G₀W₀@PBEsol gives D019 Fe₃Ga (start: PBEsol) a lifetime of electrons at 2 eV by G0W0 from PBEsol of 3.3 fs, an inelastic mean free path of electrons at 2 eV by G0W0 from PBEsol of 1.2 nm, a lifetime of holes at 2 eV by G0W0 from PBEsol of 2.7 fs, an inelastic mean free path of holes at 2 eV by G0W0 from PBEsol of 0.4 nm, an inelastic mean free path of electrons at 5 eV by G0W0 from PBEsol of 0.9 nm and a ratio of majority to minority electrons' paths at 2 eV by G0W0 from PBEsol of 14.2.
Boltzmann equation in r2SCAN+rVV10 predicts that BaAg₂GeTe₄ (space group #23) has a mean width of the phonons, as a share of their frequency, at 300 K by the Boltzmann equation in r2SCAN of 38.95 %.